* gaseous NHCl, name: chlorohydridonitrogen: PBE0-D3(BJ)//ωB97X-D3(BJ) (remark: not checked against measurements; a ground state's spin is unsure) adiabatic IP 10.39 eV
* the reaction MoO2(NH)Cl* → MoO2NCl* + H* on Mo/N-terminated β-Mo2N(001): harmonic transition-state theory on rev-vdW-DF2 (remark: this method missed its lab check on barriers) log10 of the backward rate constant in site⁻¹ s⁻¹ at 300 °C and unit coverages 3.8
* polar orthorhombic (Pca21) ZrO₂ with Te on 6.25% of the cation sites, fully relaxed Zr₃₀Te₂O₆₄ supercell, one special quasi-random structure: r2SCAN+rVV10 V per cation 34.22 Å^3, average polar anion displacement relative to the fluorite structure 0.280 Å
* (0001) face of beta-Si₃N₄ bearing 6.0 NH₂ and 6.0 NH species per square nanometre, surface N atom (bonded to 2 H and Si, and to Hf of the adsorbate; 0.1 Å above the adsorbate-free surface's top heavy atom; one of 3 alike) beside the adsorbed product of the step N-HfCl2(NH2)* + NH3 → N-HfCl(NH2)2* + HCl (earlier: HfCl4 binds at N-H and loses Cl as HCl, then NH3 replaces the grafted group's Cl with NH2, releasing HCl), at a coverage of 0.67/nm²: r2SCAN ΔSCF on r2SCAN+rVV10 geometries (remark: its lab check passed, but had no case like this; the product may have lower forms) N 1s core-level binding energy (CLBE, from the surface's pre-adsorption vacuum level, aligned to one measured peak) 402.10 eV, N 1s binding energy shift relative to the substrate peak 1.68 eV, N 1s XPS shift due to initial-state effects, measured from the substrate's own peak 0.97 eV, final-state component of the N 1s CLS (referenced to the substrate line) 0.71 eV
* amorphous Al₂O₃ surface with an OH density of 7.2 nm⁻², reaction C8H17S* → C8H16 + SH* at a full inhibitor layer of 1-octanethiol (bound by OctSH + OH* → C8H17S* + H2O; 4.5 per nm²), surface cell area 1.11 nm²: transition-state theory on rev-vdW-DF2//r2SCAN+rVV10 (remark: r2SCAN+rVV10 missed its lab check on layers' densities and losses; one patch of a glass that a learned potential made; the slab has a lower form; with estimated vibrations) log10 of the forward rate constant in s⁻¹ at 250 °C -6.4
* gaseous SnH2(NMe2), name: (dimethylamido)dihydridotin: B2GP-PLYP-D3(BJ)//ωB97X-D3(BJ) (remark: not checked against measurements) vertical ionization potential 7.43 eV, adiabatic IP 6.55 eV, electron affinity at the fixed neutral geometry 1.17 eV, EA_adiab 1.83 eV, vertical detachment energy of the anion 2.56 eV
* wurtzite GaN with B on 4.17% of the cation sites, (0001) film at -3% biaxial strain, one quasi-random Ga46B2N48 cell, lowest unconstrained path found for polarization reversal in 48 formula units: HSE06 on r2SCAN+rVV10 geometries (remark: not checked against measurements) ΔEsw (switching barrier) 119.8 meV per formula unit
* an isolated pair of neutral Rh and Re atoms, lowest electronic state found, the interaction energy over the bare nuclei's repulsion: scalar-relativistic r2SCAN (remark: not checked against measurements; lacks spin-orbit coupling, which matters here) screening function at an interatomic distance of 1.8 Å 2.39e-06, screening function at an interatomic distance of 2 Å -9.88e-05, screening function at an interatomic distance of 2.2 Å -0.000131
* O interstitial in low-density amorphous InGaZnO₄ (5.24 g/cm³), charge -1, with O bonded to Ga at 2.11 Å, In at 2.12 Å: r2SCAN meta-GGA (remark: a learned potential made the glass; a lower form of another sort isn't counted) q_Bader of that O -0.81 e
* interstitial H near the interface of pseudomorphic Al0.25Ga0.75N on GaN(0001), 0.1 Å into the Al0.25Ga0.75N from interface 2, the N face, (000-1), of GaN against Al0.25Ga0.75N, bonded to 1 Ga + 1 N at charge +1, bonded to 1 Al + 2 Ga at charge -1: r2SCAN meta-GGA (remark: one site in one model; the same calculation in HSE06 missed its lab check) U_eff (q = 0) -1.57 eV
* interstitial B at the coincidence interface of Si-terminated NiSi2(111) with Ti-terminated TiN(111), 1 solute per 0.88 nm², 7:12 surface unit cell match, twist angle 10.9°, TiN strain -2.8% and -2.8%: r2SCAN meta-GGA (remark: not checked against measurements; an idealized interface, with no sites tried inside the TiN; the conductor would break within itself first; a host atom has crossed to the other face) EFS^seg, bulk NiSi₂ interstitial site to NiSi₂ fracture surface (negative if bound) -3.04 eV
* dried amorphous SiO2, with strained, exposed Si and 1.4 free OH per nm², F atom (bonded to Si of the surface; one of 2 alike) of reacted HfF4 (split into F2Hf (on O) and 2 × F (on Si)), coverage 0.69 per nm²: r2SCAN on r2SCAN+rVV10 geometries (remark: one small patch, and a learned potential made the glass; the surface is metastable, as it has a lower form; other products may be lower) Bader charge on F in the ground state -0.83 e, Bader charge on F in the core-hole state, including the charge of the hole 0.01 e, ΔN_Bader of the adsorbate (core-hole state minus ground state, overestimates charge transfer) 0.11
* isolated slab of 4 cation layers cleaved from bulk rutile GeO₂ (P42/mnm) along the (110) plane, 2×1 cell, with 2 × (O replaced by 2 F) on each face per 36 Å² cell: one-shot HSE06 on r2SCAN+rVV10 orbitals and geometries (remark: not checked against measurements) surface energy σ (mean of both faces, relative to the crystal and free HF and H2O at 0 K) 0.04 J m⁻², energy relative to the bulk rutile (P42/mnm) phase and free HF and H2O at 0 K 12.2 meV per cation, total-energy change per oxygen atom of the bare film replaced by 2 F, with uptake of HF and release of H₂O (exothermic if negative) -1.099 eV, change in ionization potential relative to the bare film (from the bulk VBM, averaged over both surfaces) 1.14 eV
* elementary step CH₃NCH* → CH₃NC* + H* on the Ni-terminated (100) surface of δ-Ni₂Si (axes b < a < c): harmonic transition-state theory on optB88-vdW//rev-vdW-DF2 (remark: the same calculation in rev-vdW-DF2 missed its lab check on barriers) decadic logarithm of the forward rate coefficient in s⁻¹ at 200 °C 2.8, decadic logarithm of the forward rate coefficient in s⁻¹ at 300 °C 4.7, decadic logarithm of the forward rate coefficient in s⁻¹ at 400 °C 6.1, log10 of the backward rate constant in site⁻¹ s⁻¹ at 300 °C and unit coverages 6.0
* heavily doped GaAs (F-43m) with 3.12% substitution of As by Se ([Se] = 6.9×10²⁰ cm⁻³), periodic dopants in the neutral charge state, lattice vectors of the r2SCAN-relaxed undoped host, spin-orbit effects omitted: HSE06 on r2SCAN geometries (remark: this method missed its lab check) calculated doped-minus-undoped band gap difference using the host-like band edges -0.051 eV
* amorphous In-Ga-Zn oxide (In:Ga:Zn = 1:1:2), O atom (bonded to 1 In and 3 Zn; 3.52 Å from the defect) at interstitial H (charge +1; as a hydroxyl; nearest metals Ga at 2.3 Å, Zn at 2.4 Å, Zn at 2.5 Å, Zn at 2.6 Å and In at 3.1 Å): r2SCAN meta-GGA (remark: such values missed their lab check; a learned potential made the glass) C_Q(¹⁷O) 2.32 MHz, ηQ 0.83
* hexagonal La2O3 (space group P-3m1), Al on La's site, charge -1, spin 1/2, about Cs symmetry, nucleus: La with 7 O at 2.34 to 2.77 Å, 4.09 Å from the atom with the most spin, mean of 2 alike: r2SCAN on HSE06 geometries (remark: hardly checked against measurements for such a metal; the cell is far too small for this state; the orbital term is left out, and may be large; the isotropic part lacks core polarization) isotropic part of the ¹³⁹La hyperfine tensor 12.5 MHz, anisotropic HF constant b of ¹³⁹La (defined by A∥ = a + 2b) -0.26 MHz
* the gas-phase dissociative electron attachment e⁻ + c-C4HF7 → C4HF6⁻ (SMILES F[C]1C(F)C(F)(F)C1(F)F) + F, parent molecule: heptafluorocyclobutane: B2GP-PLYP-D3(BJ)//ωB97X-D3(BJ) (remark: not checked against measurements) thermochemical threshold at 0 K 2.14 eV
* the gas-phase dissociation TaBr2 → TaBr + Br: B2GP-PLYP-D3(BJ)//ωB97X-D3(BJ) (remark: not checked against measurements; includes a large, rough spin-orbit shift; a ground state's spin is unsure; spin-contaminated) bond strength (BDE, 0 K) 4.56 eV
* isolated system of one neutral calcium atom and one neutral tin atom, lowest electronic state found, relative to the separated-atom limit: scalar-relativistic ωB97M-V (remark: not checked against measurements) interaction energy ΔE_int at 1.2 Å 76.70 eV, interaction energy ΔE_int at 1.3 Å 52.67 eV, interaction energy ΔE_int at 1.4 Å 36.16 eV, interaction energy ΔE_int at 1.5 Å 24.92 eV, interaction energy ΔE_int at 1.6 Å 17.27 eV, interaction energy ΔE_int at 1.8 Å 8.478 eV
* gas-phase reaction Mo(CH2CHCH2)4 → MoH(CH2CHCH2)3 + CH2CCH2: ωB97M(2)//PBE0-D3(BJ) (remark: not checked against measurements) ΔH_rxn at 298 K 228.0 kJ mol⁻¹
* the reaction CH3CCH* → CH3CC* + H* on Si-terminated PtSi(011) (axes b < a < c): RPBE//rev-vdW-DF2 (remark: not checked against measurements) reaction energy relative to isolated adsorbed species, without coadsorbate interactions 0.31 eV
* rutile (001) TiO₂/HfO₂ SL, 1 and 1 cation planes in turn, stress-free, space group Cmm2: DFT-LDA (remark: not checked against measurements) calculated band gap Eg 2.56 eV
* CuAu-I ordered In₀.₅Ga₀.₅As, Va_In, total magnetic moment 2 μB for q = -1 and 1 μB for q = -2: HSE06 hybrid DFT (remark: from an extrapolated curve; such barriers missed their lab check, and real ones can be far lower) classical barrier for hole capture at charge state -2 (configuration-coordinate diagram) 0.27 eV
* polar orthorhombic (Pca21) ZrO₂, (111) epitaxial film, in-plane biaxial strain +2%: r2SCAN+rVV10 (remark: not checked against measurements) orientationally averaged static dielectric constant, clamped cell 27.7, low-frequency dielectric constant along the growth direction at constant strain 26.5, mean optical dielectric constant 5.05, ε11^S (static, a = long axis) 22.4, static dielectric constant along b at fixed strain 30.0, low-frequency dielectric constant along [001], the polar axis, at constant strain 30.6
* gaseous ReO(NMe2), name: (dimethylamido)oxorhenium: PBE0-D3(BJ)//ωB97X-D3(BJ) (remark: not checked against measurements) vertical ionization potential 7.26 eV, adiabatic IP 7.21 eV, electron affinity at the fixed neutral geometry 0.95 eV, EA_adiab 1.17 eV, vertical detachment energy of the anion 1.42 eV
* rhodium monosilicide (RhSi) (space group Pnma), Hᵢ diffusion, over-barrier hopping only, D_min direction, D nearly independent of direction: r2SCAN+rVV10 + harmonic transition-state theory on rescaled r2SCAN geometries and vibrations (remark: not checked against measurements) common logarithm of the diffusion constant in m² s⁻¹ at 100 °C -12.7, common logarithm of the diffusion constant in m² s⁻¹ at 400 °C -9.7, common logarithm of the diffusion constant in m² s⁻¹ at 800 °C -8.5, activation energy for diffusion from the Arrhenius slope at 400 °C 0.47 eV, log₁₀ of the diffusivity prefactor in m²/s at 400 °C -6.2
* zinc-blende GeSi (space group F-43m), Bi on Ge's site: DD-RSH-CAM (remark: this method missed its lab check) highest stable charge q 1 e, lower end of the stable charge-state range 0.00 e
* wurtzite AlN with 8.33% La on the cation sublattice, (0001) film, -1% epitaxial strain, one Al₄₄La₄N₄₈ SQS supercell: r2SCAN+rVV10 (remark: this method missed its lab check) ion-clamped dielectric constant perpendicular to c 4.66, electronic contribution-only relative permittivity ε∞,33, 3 ∥ c 4.83
* Os₂Al₃ (space group I4/mmm), Va_Al: r2SCAN meta-GGA (remark: this method missed its lab check on diffusion in compounds; uses lower magnetic states in which it wasn't relaxed) Em in the basal plane 0.99 eV, sum of defect formation energy and basal-plane migration barrier, stoichiometric crystal at 300 °C 3.52 eV, migration energy Em (∥ c) 2.21 eV, Q∥c (formation plus migration), stoichiometric crystal at 300 °C 4.74 eV
* gas-phase DEA channel W(NH₂)₂ + e⁻ → W(NH₂)⁻ + NH₂: r2SCAN-D4//ωB97X-D3(BJ) (remark: not checked against measurements; a ground state's spin is unsure) thermochemical threshold at 0 K 3.50 eV
* Mo/Mo(110), single adatom at a close-packed step with alternating Mo and Sb edge atoms: RPBE (remark: the same calculation in r2SCAN+rVV10 missed its lab check on metal adatoms; the adatom is metastable, as it's lower once it enters or rearranges the surface; the added element's arrangement is assumed) adsorption energy at the step foot, relative to the free atom (negative = bound) -4.821 eV